Computed values

formula & symmetry & case & functional & remark & result \\
\hline
a-InZnO (In:Zn = 1:2) & - & O atom (neighbours Zn at 1.97 Å (which has 4 O), Zn at 2.01 Å (3 O), In at 2.21 Å (5 O), In at 2.27 Å (6 O); 3.26 Å from the defect) at an O vacancy (charge +1; the missing O was bonded to 3 Zn; nearest metals Zn at 1.7 Å, Zn at 1.8 Å, Zn at 2.1 Å, Zn at 2.9 Å and Zn at 3.2 Å) & HSE06 on r²SCAN geometries & not checked against measurements; a learned potential made the glass; it may ionize in a larger cell; this form is never the stable one in HSE06 & A$_{iso}$(¹⁷O) -54.9 MHz; principal ¹⁷O hyperfine coupling constant of smallest magnitude -46.7 MHz; ¹⁷O hyperfine tensor eigenvalue of second-largest magnitude -47.0 MHz; largest-magnitude principal value of the ¹⁷O hyperfine tensor -71.0 MHz \\
fluorinated monoclinic HfO2(001), with 7.6 bridging F per nm² & - & etch step HCl(g) → Cl (on 1 Hf) + H (on 1 O) (HCl splitting its H-Cl bond, starting over Hf and O), 1.06 nm² cell & HSE06-D3(BJ)//r²SCAN+rVV10 & not checked against measurements; the surface is metastable, as it has a lower form & energy of the product relative to the separated reactants -1.44 eV \\
β-Si3N4 & P63/m & B on Si's site next to interstitial H, charge 0, C1 symmetry, local vibrational mode: the highest of 4, mainly a stretch of N-H & r2SCAN & the neighbours' giving way would lower it by roughly 2% & anharmonic fundamental wavenumber without mode coupling 3366 1/cm; first overtone ν$_{02}$ (anharmonic) 6579 1/cm; anharmonic fundamental ν$_{01}$ after H → D isotopic substitution 2482 1/cm; hydrogen-to-deuterium ratio of anharmonic vibrational wavenumbers 1.356; relative anharmonic shift from the harmonic wavenumber -4.3 % \\
Ge_Ga with added H near the a-SiO$_{2}$/a-InGaZnO$_{4}$ interface & - & 2.5 Å into the amorphous InGaZnO4 from interface 1 & HISS & one site in one model; shallow levels aren't counted & stable charge state q for any E$_{F}$ in the a-InGaZnO$_{4}$ gap 2 e \\
gas-phase dissociative electron attachment e⁻ + SnH3(OSiMe3) → SnH2(OSiMe3)⁻ + H & - & - & r²SCAN-D4//ωB97X-D3(BJ) & not checked against measurements & thermodynamic threshold energy at 0 K 0.75 eV \\
the reaction Ru(tmm)* → Ru* + tmm* on Ru(10-11) & - & tmm: trimethylenemethane & harmonic transition-state theory on r²SCAN+rVV10//rev-vdW-DF2 & the same calculation in rev-vdW-DF2 missed its lab check on barriers; an earlier saddle may be higher & log10 of the forward rate constant in s⁻¹ at 200 °C 9.0; log10 of the forward rate constant in s⁻¹ at 300 °C 9.6; log10 of the forward rate constant in s⁻¹ at 400 °C 10.1; log10 k$_{b}$ (s⁻¹ per site, unit coverages) at 300 °C 9.3 \\
hexagonal La2O3 & P-3m1 & Ga on La's site next to a vacancy of La, in the lowest form on its migration path & HSE06 & a rival form or path lies close; not checked against measurements & relaxation volume in charge state -3 with the Fermi level at the valence band maximum 1.5 Å^3; ΔV$_{rel}$ (q = -3, E$_{F}$ = E$_{C}$) -1.0 Å^3 \\
an extra Rh atom in amorphous Ru50Zr50 & - & relaxed from the largest voids, mean over sites & r2SCAN & a learned potential made the glass & Bader charge of Rh at the saddle point of the lowest-barrier hop -1.31 e; volume assigned to rhodium by Bader partitioning at the transition state of the lowest-activation-energy hop 21.0 Å^3; μ(Rh) at the saddle point, lowest-barrier hop 0.0 μB; closest-atom distance from Rh at the transition state of the lowest-barrier diffusion hop 2.50 Å \\
amorphous ZrO2 & - & reaction Zr-O + H2 → Zr-H + H-O of one molecule with one Zr-O bond, at one 2.13 Å bond picked as typical, with the attacked Zr bonded to 6 O, and the leaving O to 3 Zr at angles of 110° and 143° to the bond & rev-vdW-DF2 on r²SCAN+rVV10 geometries & the same calculation in r2SCAN+rVV10 missed its lab check on reaction energies; a learned potential made the glass; other bonds change too; the search is unsure in glasses with a metal; the attacked bond doesn't fully break & E(product) − E(empty glass) − E(free molecule) 1.60 eV \\
amorphous Ga$_{2}$O$_{3}$ & - & Ga atom (neighbours O at 1.86, 1.86 and 1.92 Å; nearest metal Ga at 2.76 Å; 2.95 Å from the defect) with the most spin in its sphere at an O vacancy holding one H (charge 0; as H on metal; the missing O was bonded to 3 Ga; nearest metals Ga at 1.9 Å, Ga at 2.0 Å, Ga at 3.0 Å, Ga at 3.0 Å and Ga at 3.0 Å) & r2SCAN & a learned potential made the glass; this form is never the stable one in HSE06 & s-projected atomic spin population (PAW sphere) 0.170 electrons; p spin population ρ$_{p}$ inside the atom's PAW sphere 0.115 electrons; d-projected spin population within the atomic PAW sphere 0.005 electrons \\
amorphous In-Ga-Zn oxide (In:Ga:Zn = 3:1:2) & - & In atom (bonded to 6 O; 3.67 Å from the defect) at interstitial H (charge -1; as H on metal; nearest metals In at 1.8 Å, Ga at 2.2 Å, Zn at 2.3 Å, In at 3.1 Å and In at 3.3 Å) & r2SCAN & such values missed their lab check, which had only other elements; a learned potential made the glass; usually not the lowest form at this charge; the sign means little, as η is near 1 & ¹¹⁵In nuclear quadrupole coupling constant (C_Q) 194 MHz; EFG tensor asymmetry 0.93 \\
gas-phase dissociation Mo(NtBu)Me⁺ → Mo(NtBu) + CH3⁺ & - & - & ωB97M-V//ωB97X-D3(BJ) & not checked against measurements; a ground state's spin is unsure & E$_{diss}$ at 0 K 6.21 eV \\
gallium(III) arsenide (GaAs) & F$\bar{4}$3m & under a constant hydrostatic pressure of 8 GPa, in tension along [111], other stresses relaxed, stress and strain counted from the hydrostatic state & r2SCAN & - & true tensile stress at 15% strain 20.4 GPa; true tensile stress at 17.5% strain 21.9 GPa; true tensile stress at 20% strain 22.5 GPa; true tensile stress at 21.4% strain 22.6 GPa; true tensile stress at 22.5% strain 22.5 GPa; true tensile stress at 23.8% strain 22.2 GPa \\
N-for-O substitution in amorphous In-Zn oxide with 2 In to every 1 Zn & - & at an O site originally bonded to In at 2.10 Å, In at 2.18 Å, In at 2.26 Å, In at 2.26 Å & HSE06 & a learned potential made the glass; not checked against measurements, and a related check on crystals missed; a single hole may be bound too weakly; one site in one model & E$_{CBM}$ - E(0/1+) -0.25 eV; E$_{CBM}$ - E(1−/0) 0.41 eV; E(0/1+) - E$_{VBM}$ 2.13 eV; E(1−/0) - E$_{VBM}$ 1.47 eV \\
a-In–Ga–Zn–O with cation ratio In:Ga:Zn = 5:1:6 & - & O atom (of a hydroxyl; neighbours Zn at 2.03 Å (which has 4 O), In at 2.25 Å (6 O), In at 2.33 Å (6 O); H at 0.971 Å; 0.97 Å from the defect) at interstitial H (charge +1; as a hydroxyl; nearest metals Zn at 2.4 Å, Zn at 2.6 Å, In at 2.7 Å, In at 2.9 Å and Zn at 3.0 Å) & LAK on r²SCAN geometries & such values missed their lab check; a learned potential made the glass & C_Q(¹⁷O) -6.87 MHz; EFG tensor asymmetry 0.12 \\
gaseous MoCl3 & - & name: molybdenum trichloride & ωB97M-V without VV10//ωB97X-D3(BJ) & - & μ 0.00 D \\
MoSi2 & I4/mmm & W on Mo's site & r2SCAN & not checked against measurements & formation energy relative to the most stable W site in the extreme Mo-rich limit, where a native defect has zero formation energy 0.31 eV; formation energy relative to the most stable W site in the extreme Si-rich limit, where a native defect has zero formation energy 0.00 eV; ΔE$_{f}$ relative to the most stable W site (midpoint chemical potentials) 0.00 eV \\
pristine TiN(100) & - & reaction [C2H6N]* + Ru(PhEt)(Et-chd) → [C2H6N]Ru(PhEt)* + Et-chd (Ru(PhEt)(Et-chd) = (1-ethyl-1,4-cyclohexadiene)(ethylbenzene)ruthenium) at a full inhibitor layer of bis(dimethylamino)dimethylsilane (bound by SiMe2(NMe2)2 → SiC4H12N* + C2H6N*; 1.1 per nm²), less one molecule per cell,, 1.78 nm² cell & optB88-vdW//r²SCAN+rVV10 & not checked against measurements; from a constrained structure, not a true saddle; its electronic state is in doubt & TS energy relative to separated reactants 2.31 eV; reaction barrier from the adsorbed state 3.65 eV \\
gaseous NbFCl3⁻ & - & triplet, anion of: trichlorofluoroniobium & ωB97M-V//ωB97X-D3(BJ) & the singlet is spin-contaminated, so the true gap is probably about twice this & singlet energy relative to the triplet (without ZPE) 0.32 eV \\
amorphous InGaZnO4 of low density (5.53 g/cm³) & - & Zn atom (neighbours O at 1.95, 1.96, 1.98 and 2.09 Å; nearest metal Zn at 2.89 Å; 2.54 Å from the defect) at interstitial H (charge +1; as a hydroxyl; nearest metals Zn at 2.5 Å, In at 2.6 Å, Zn at 2.6 Å, Ga at 2.7 Å and Zn at 2.9 Å) & r2SCAN & not checked against measurements; a learned potential made the glass; the structure isn't a minimum in HSE06; includes a lasting rearrangement of the glass; without the cell's charged background, about 0.2 eV higher per unit of positive charge; with the core hole its sign may differ & Zn 1s XPS binding energy shift (initial-state approximation) referenced to the mean of all Zn sites in the defect-free film 0.57 eV; Zn 1s BE shift (initial state only, same atom, defective minus pristine) 0.35 eV \\
a-InGaO (In:Ga = 1:2) & - & Ga atom (neighbours O at 1.81, 1.82 and 1.91 Å; nearest metal Ga at 3.18 Å; 1.68 Å from the defect) with the most spin in its sphere at an O vacancy (charge +1; the missing O was bonded to 2 In and 1 Ga; nearest metals Ga at 1.7 Å, In at 2.0 Å, In at 2.3 Å, Ga at 3.4 Å and Ga at 3.4 Å) & LAK on r²SCAN geometries & a learned potential made the glass; this form is never the stable one in HSE06 & s-projected atomic spin population (PAW sphere) 0.069 electrons; p spin population ρ$_{p}$ inside the atom's PAW sphere 0.084 electrons; d-projected spin population within the atomic PAW sphere 0.009 electrons \\
SiI$_{3}$N(C(CH$_{3}$)(NCH(CH$_{3}$)$_{2}$))(CH(CH$_{3}$)$_{2}$)* → iPr-amd* + SiI$_{3}$* on the Si-terminated CoSi$_{2}$(111) surface & - & iPr-amd: N,N'-diisopropylacetamidinate & harmonic transition-state theory on optB88-vdW//rev-vdW-DF2 & the same calculation in rev-vdW-DF2 missed its lab check on barriers & log10 k$_{b}$ (s⁻¹ per site, unit coverages) at 300 °C -18.6; log10 of the reactive sticking coefficient at 300 °C -18.6 \\
F-for-O substitution in amorphous Ga-Zn oxide with 1 Ga to every 5 Zn & - & at an O site originally bonded to Ga at 1.84 Å, Zn at 1.96 Å, Zn at 2.06 Å, Zn at 2.15 Å & HSE06 (relaxed in HSE06) & a learned potential made the glass; not checked against measurements; one site in one model & incorporation energy of ½F$_{2}$ into the O vacancy (initial charge 0, final charge +1, Fermi energy at the CBM, negative if exothermic) -3.77 eV; incorporation energy of ½F$_{2}$ into the O vacancy (initial charge +2, final charge +1, Fermi energy at the CBM, negative if exothermic) -5.53 eV \\
Ag at the coincidence interface between Ru(0001) and β-Si$_{3}$N$_{4}$(0001) & - & substituting on the most open Ru site, one solute atom per 1.58 nm², matched at 25:3 surface cells, rotated by 30°, Si3N4 strained by 2.6% and 2.6% & r2SCAN & not checked against measurements; an idealized interface, with no sites tried inside the Si3N4 & dopant or impurity segregation energy, bulk Ru substitutional site as zero (negative if trapped) -1.54 eV \\